Simulation summary

With DFT-HSE06, we obtain for orthorhombic RhPtZnSn (space group Pmmm) (remark: without LO-TO splitting) a highest-frequency Γ mode without LO–TO splitting of 208 cm⁻¹.
Calculations on rhombohedral Cd2Hg3S2Te3 (space group R3m) with DFT-PBEsol (remark: without LO-TO splitting) yield a highest-frequency Γ mode without LO–TO splitting of 278 cm⁻¹.
With DFT-HSE06, we obtain for Hf3ZrCN3 (space group Pm-3m) (remark: without LO-TO splitting) a highest-frequency Γ mode without LO–TO splitting of 583 cm⁻¹.
With DFT-r2SCAN, we obtain for cubic manganese aluminum (space group Pm-3m) ((111) plane strained biaxially by +1%) (remark: without LO-TO splitting) a highest-frequency Γ mode without LO–TO splitting of 310 cm⁻¹.